DFT results

According to r2SCAN, quasi-harmonic to first order, NaRhGeO4 (P-6) has a r2SCAN-calculated average linear thermal expansivity at T = 300 K of 8.6 10⁻⁶/K, a mean αL (r²SCAN, 300–1000 K) of 10.4 10⁻⁶/K, a thermodynamic Gruneisen parameter γth at T = 300 K from the r2SCAN meta-GGA of 1.37 and an isochoric temperature derivative of pressure at 300 K from r2SCAN of 4.13 MPa/K.
At the r2SCAN+rVV10, quasi-harmonic to first order level, cubic Rb2SiF6 (Fm-3m) shows a r2SCAN-calculated average linear thermal expansivity at T = 300 K of 43.4 10⁻⁶/K, a thermodynamic Gruneisen parameter γth at T = 300 K from the r2SCAN meta-GGA of 1.53 and an isochoric temperature derivative of pressure at 300 K from r2SCAN of 3.14 MPa/K.
At the r2SCAN+rVV10, quasi-harmonic to first order level, rhombohedral Li2EuBe2Ge2 (R-3m) shows a r2SCAN-calculated average linear thermal expansivity at T = 300 K of 14.8 10⁻⁶/K, a mean αL (r²SCAN, 300–1000 K) of 16.4 10⁻⁶/K, a thermodynamic Gruneisen parameter γth at T = 300 K from the r2SCAN meta-GGA of 1.07 and an isochoric temperature derivative of pressure at 300 K from r2SCAN of 2.29 MPa/K.
According to r2SCAN, quasi-harmonic to first order, rhombohedral RuOsIr2 (R-3) has a r2SCAN-calculated average linear thermal expansivity at T = 300 K of 6.5 10⁻⁶/K, a mean αL (r²SCAN, 300–1000 K) of 6.8 10⁻⁶/K, a thermodynamic Gruneisen parameter γth at T = 300 K from the r2SCAN meta-GGA of 2.54, an αa (300 K, r2SCAN) of 6.4 10⁻⁶/K, a r2SCAN lattice thermal expansion coefficient (1/b)(db/dT) at 300 K of 6.4 10⁻⁶/K and an axial thermal expansivity (1/c)(dc/dT) at 300 K from the r2SCAN meta-GGA of 6.6 10⁻⁶/K.
According to r2SCAN, quasi-harmonic to first order, TaBO4 (I41/amd) has a r2SCAN-calculated average linear thermal expansivity at T = 300 K of 3.1 10⁻⁶/K, a mean αL (r²SCAN, 300–1000 K) of 4.6 10⁻⁶/K and a thermodynamic Gruneisen parameter γth at T = 300 K from the r2SCAN meta-GGA of 0.95.
At the r2SCAN, quasi-harmonic to first order level, tetragonal MoB (I41/amd) shows a r2SCAN-calculated average linear thermal expansivity at T = 300 K of 5.5 10⁻⁶/K, a mean αL (r²SCAN, 300–1000 K) of 6.7 10⁻⁶/K, a thermodynamic Gruneisen parameter γth at T = 300 K from the r2SCAN meta-GGA of 1.75 and an isochoric temperature derivative of pressure at 300 K from r2SCAN of 5.24 MPa/K.
According to r2SCAN, quasi-harmonic to first order, orthorhombic PbB2O4 (Pbcn) has a r2SCAN-calculated average linear thermal expansivity at T = 300 K of 16.5 10⁻⁶/K, a thermodynamic Gruneisen parameter γth at T = 300 K from the r2SCAN meta-GGA of 1.06, an isochoric temperature derivative of pressure at 300 K from r2SCAN of 2.14 MPa/K, an αa (300 K, r2SCAN) of -0.1 10⁻⁶/K, a r2SCAN lattice thermal expansion coefficient (1/b)(db/dT) at 300 K of -5.9 10⁻⁶/K and an axial thermal expansivity (1/c)(dc/dT) at 300 K from the r2SCAN meta-GGA of 55.4 10⁻⁶/K.
According to r2SCAN, quasi-harmonic to first order, cubic K2LiAlF6 has a r2SCAN-calculated average linear thermal expansivity at T = 300 K of 32.1 10⁻⁶/K and a thermodynamic Gruneisen parameter γth at T = 300 K from the r2SCAN meta-GGA of 1.79.
According to r2SCAN+rVV10, quasi-harmonic to first order, hexagonal NaNbSe2 (P63/mmc) has a r2SCAN-calculated average linear thermal expansivity at T = 300 K of 11.9 10⁻⁶/K, a mean αL (r²SCAN, 300–1000 K) of 12.6 10⁻⁶/K and a thermodynamic Gruneisen parameter γth at T = 300 K from the r2SCAN meta-GGA of 1.30.
According to r2SCAN, quasi-harmonic to first order, ceria (CeO2) has a r2SCAN-calculated average linear thermal expansivity at T = 300 K of 10.6 10⁻⁶/K, a mean αL (r²SCAN, 300–1000 K) of 11.8 10⁻⁶/K, a thermodynamic Gruneisen parameter γth at T = 300 K from the r2SCAN meta-GGA of 2.34 and an isochoric temperature derivative of pressure at 300 K from r2SCAN of 5.97 MPa/K. In the lab, it shows a linear thermal expansion coefficient of 12.6 10⁻⁶/K (fluorite, average lattice expansion, high-temperature XRD).
According to r2SCAN, quasi-harmonic to first order, rhombohedral RaBaPo2 (R-3m) has a r2SCAN-calculated average linear thermal expansivity at T = 300 K of 15.2 10⁻⁶/K, a mean αL (r²SCAN, 300–1000 K) of 15.4 10⁻⁶/K, a thermodynamic Gruneisen parameter γth at T = 300 K from the r2SCAN meta-GGA of 1.43 and an isochoric temperature derivative of pressure at 300 K from r2SCAN of 1.21 MPa/K.
According to r2SCAN+rVV10, quasi-harmonic to first order, Li2ZrF6 (P-31m) has a r2SCAN-calculated average linear thermal expansivity at T = 300 K of 20.3 10⁻⁶/K and a thermodynamic Gruneisen parameter γth at T = 300 K from the r2SCAN meta-GGA of 1.25.